Simulation summary

Compound & Symmetry & Case & Functional & Remark & Energy of substitution [eV] \\
\hline
K3NaCu2As2 & Pm & Cd atom occupying a Na lattice site (CdNa), 1 in 4 & HSE06 hybrid DFT & doubtful & 1.36 \\
CaHfGeO5 & C2/c & N atom occupying an O lattice site (NO) (site 1 of 3), 1 in 20 & r2SCAN+rVV10 & - & 5.69 \\
CsMg2Zn2As3 & P-4m2 & Sr atom occupying a Cs lattice site (SrCs), 1 in 4 & SOGGA11 & - & -0.14 \\
sudovikovite (PtSe2) & - & Bi atom occupying a Pt lattice site (BiPt), 1 in 9 & PET-OMAD-S (machine-learned potential) & doubtful: it includes the strain energy of another functional's geometry & 1.32 \\
K2PdF3Cl & Amm2 & In substituting for Pd, 1 in 4 & PET-OMat-S+D3(BJ) (machine-learned potential) & - & -2.20 \\
Y5HfP6 & C2/m & S substituting for P (site 1 of 2), 1 in 18 & GGA-PBEsol & - & -1.22 \\
HfNiP & P-6m2 & Fe substituting for Ni, 1 in 12 & r2SCAN meta-GGA & - & 1.28 \\
D019 PuGa3 & - & Al atom occupying a Ga lattice site (AlGa), 1 in 18 & HSE06 hybrid DFT & not the ground state; doubtful: it includes the strain energy of another functional's geometry & -0.15 \\
Co2ZrSi2 & I4/mmm & Ge atom occupying a Si lattice site (GeSi), 1 in 10 & DFT-LDA & doubtful: it includes the strain energy of another functional's geometry & 0.91 \\
Cd3SnS4 & P4/mmm & P atom occupying a S lattice site (PS) (next to 5 Cd and 1 Sn), 1 in 16 & r2SCAN meta-GGA & doubtful & 1.41 \\
CaYS2 & R-3m & Pb atom occupying a Ca lattice site (PbCa), 1 in 7 & r2SCAN meta-GGA & - & 4.25 \\
Mg4Au3Cu & R-3m & Pt atom occupying an Au lattice site (PtAu) (14-fold site), 1 in 12 & GGA-PBEsol & - & -0.48 \\
ZrSnS2Se2 & P-1 & Bi atom occupying a Sn lattice site (BiSn), 1 in 4 & r2SCAN+D3(BJ) & - & 0.85 \\
InGa3PAs3 & P3m1 & Se substituting for P, 1 in 4 & MACE-MPA-0 (machine-learned potential) & - & -0.32 \\
SnSi3 & Pm & Bi substituting for Sn (site 3 of 3), 1 in 6 & PET-MAD-S 1.6 (machine-learned potential) & - & 0.66 \\
3R-AgInO2 & - & Sc atom occupying an Ag lattice site (ScAg), 1 in 7 & r2SCAN+rVV10 & - & -2.51 \\